First-principles data

α-cristobalite GeO2 (P41212)
functional: AK13
electron effective mass: 0.67 m_e

FeCoPdNi (P2/m)
functional: PBEsol
density ρ: 9.805 g/cc
average nearest-neighbor distance ⟨d$_{NN}$⟩: 2.532 Å
lattice parameter along the a axis: 4.341 Å
unit cell dimension b: 2.607 Å
unit-cell parameter c: 4.401 Å
interaxial angle β in the conventional cell: 107.9 deg

ordered Cd$_{0.5}$Zn$_{0.5}$Te (P$\bar{4}$m2), +1% uniaxial strain along [110]
functional: HSE06
computed smallest direct gap: 1.719 eV
optical transition energy (median): 5.249 eV
E$_{strain}$: 0.291 meV atom⁻¹
σ (uniaxial, tension positive): 0.336 GPa

Zr$_2$WAu (P4/mmm)
functional: AM05
remark: doubtful: it includes the strain energy of another functional's geometry
ΔH$_f$: -0.25 eV atom⁻¹

C4Cl3CoO4Si (R3)
functional: r²SCAN+rVV10
ΔH$_f$: -0.94 eV atom⁻¹

PbZrO$_3$ (R$\bar{3}$c), +4.5% shear strain between [1-100] and [0001]
functional: r²SCAN
direction-averaged hole mass m$_h$ (harmonic mean): 0.800 m_e
optical transition energy (median): 6.588 eV
E$_{strain}$: 3.864 meV atom⁻¹
shear stress component: 2.610 GPa

TiCo$_6$Si$_5$ (Cmmm)
functional: PBEsol
magnetization M: 0.07 μ_B/atom

TaTi$_3$P$_4$ (C2), at 8 GPa
functional: BEEF-vdW
DOS near E$_F$ (about ±0.2 eV): 0.920 states/eV per atom

LiGeP (R3m)
functional: PET-OMat-S (machine-learned potential)
ΔH$_f$: -0.35 eV atom⁻¹

ordered Zn$_{0.5}$Cd$_{0.5}$Se$_2$ (P2$_1$/c)
functional: BLYP
electron effective mass: 0.36 m_e

Co$_4$Al$_3$ (I4/mmm)
functional: PET-OMat-S (machine-learned potential)
elastic constant C$_{44}$: 133.2 GPa
Poisson's ratio (Voigt–Reuss–Hill average): 0.283

ZrCo$_6$Ge$_4$Si$_2$ (P$\bar{6}$m2), +1% biaxial strain in the (0001) plane
functional: r²SCAN
strain along the (0001) plane normal: -0.510 %

Ag$_2$CuAsO$_4$ (P1)
functional: HSE06
volume per atom: 14.1 Å³/atom

RhCo2Pt2Al5 (P4/mmm)
functional: TM
DOS near E$_F$ (about ±0.2 eV): 0.376 states/eV per atom
spin polarisation in the vicinity of the Fermi level: 30.36 %
maximum local spin moment: 0.504 μ_B

NiPdAuZn$_3$ (I4/mmm), +1.5% biaxial strain in the (110) plane
functional: HSE06
DOS near E$_F$ (about ±0.4 eV): 0.232 states/eV per atom
E$_{strain}$: 4.381 meV atom⁻¹
half-trace of the in-plane stress tensor (compression negative): 3.421 GPa

tetragonal Ag2GeS4Zn (I-42m)
functional: PET-OMAD-S (machine-learned potential)
elastic constant C$_{44}$: 31.13 GPa
Poisson's ratio (Voigt–Reuss–Hill average): 0.351
polycrystalline P-wave velocity: 4.503 km s⁻¹
polycrystalline transverse sound velocity: 2.159 km s⁻¹
Debye temperature from elastic constants: 262.5 K

Na$_5$CuO$_2$Te (P4/mmm), +1.2% shear strain between [100] and [001]
functional: MACE-MPA-0 (machine-learned potential)
E$_{strain}$: 0.110 meV atom⁻¹
shear stress component: 0.137 GPa

Ta$_2$Nb$_2$VC$_5$ (R3m), +1.5% biaxial strain in the (0001) plane, other dimensions held
functional: MACE-MPA-0 (machine-learned potential)
E$_{strain}$: 11.48 meV atom⁻¹
half-trace of the in-plane stress tensor (compression negative): 10.83 GPa

zircon-type LuAsO$_4$
functional: HSE06+BSE
remark: doubtful
binding energy of the lowest Q = 0 exciton: 0.935 eV

LaPt3Ge (P4mm)
functional: PET-OMat-S (machine-learned potential)
bulk modulus B$_0$: 129 GPa

SbGaSeTe2 (R3m)
functional: rev-vdW-DF2
ΔH$_f$: -0.20 eV atom⁻¹

FeNiSi (P6$_3$/mmc)
functional: rev-vdW-DF2
volume per atom: 10.9 Å³/atom

Zr$_2$MoAu (P4/mmm)
functional: vdW-DF3-opt2
DOS near E$_F$ (about ±0.2 eV): 0.754 states/eV per atom
mean Fermi speed: 4.062 10⁵ m/s

Zr$_2$AlC MAX phase
functional: r²SCAN
volume per atom: 17.4 Å³/atom